First-principles data

DFT (r2SCAN) predicts that tetragonal Hf₄PdCu (P4/mmm, No. 123) has a bulk modulus K of 135 GPa.
DFT (r2SCAN) predicts that tetragonal Ti₂Co₂RhIrAl₂ (P4̄m2, No. 115) has a bulk modulus K of 199 GPa.
r²SCAN+rVV10 predicts that triclinic Sb₂F₁₃ (P1̄, No. 2) has a bulk modulus K of 14 GPa.
r²SCAN+rVV10 predicts that triclinic C₅H₁₀N₇NaO₂ (P1̄, No. 2) has a bulk modulus K of 22 GPa.
DFT (r2SCAN) gives V6MnFe5 (Immm) a bulk modulus K of 112 GPa.
r²SCAN+rVV10 predicts that monoclinic Cs₂Au₂Se₃ (C2/c, No. 15) has a bulk modulus K of 17 GPa.
DFT (r2SCAN) predicts that monoclinic Hf₂CoSb (P2₁/m, No. 11) has a bulk modulus K of 124 GPa.
r²SCAN+U gives CuFeAu2O6 (C2/c) a bulk modulus K of 140 GPa.
r²SCAN+rVV10 gives Sb2TeSe2 (R3m) a bulk modulus K of 34 GPa.
DFT (r2SCAN) gives Ag3GaAl2 (Pmmn) a bulk modulus K of 97 GPa.
DFT (r2SCAN) gives tetragonal La₃ZnAl₂ (P4/mmm, No. 123) a bulk modulus K of 49 GPa.
DFT (r2SCAN) predicts that orthorhombic Ba₃Au₂Al₉ (Immm, No. 71) has a bulk modulus K of 51 GPa.
r²SCAN+rVV10 gives triclinic C₂H₁₀N₂Nd₂O₁₆S₄ (P1̄, No. 2) a bulk modulus K of 48 GPa.
r²SCAN+U+rVV10 predicts that triclinic NiV₂F₁₂ (P1̄, No. 2) has a bulk modulus K of 27 GPa.
DFT (r2SCAN) gives orthorhombic Mn₅CuAl₆ (Cmmm, No. 65) a bulk modulus K of 102 GPa.
DFT (r2SCAN) predicts that rhombohedral Ni₃Cu (R3̄m, No. 166) has a bulk modulus K of 204 GPa.
DFT (r2SCAN) predicts that orthorhombic CrThS₃ (Pnma, No. 62) has a bulk modulus K of 80 GPa.
DFT (r2SCAN) gives monoclinic Co₃Sn₅Ge (C2/m, No. 12) a bulk modulus K of 86 GPa.
DFT (r2SCAN) gives LaMnNiSi2 (I-4m2) a bulk modulus K of 110 GPa.
DFT (r2SCAN) gives cubic HoPd₃S₄ (Pm3̄n, No. 223) a bulk modulus K of 118 GPa.
DFT (r2SCAN) predicts that cubic HfZn₂₂ (Fd3̄m, No. 227) has a bulk modulus K of 98 GPa.
DFT (r2SCAN) predicts that orthorhombic V₂Ni₃Ru₃ (Pmmm, No. 47) has a bulk modulus K of 268 GPa.
DFT (r2SCAN) gives hexagonal Ni₃Cu₄Ge₂ (P6̄2m, No. 189) a bulk modulus K of 172 GPa.
DFT (r2SCAN) predicts that triclinic Pd₃(AsO₄)₂ (P1̄, No. 2) has a bulk modulus K of 48 GPa.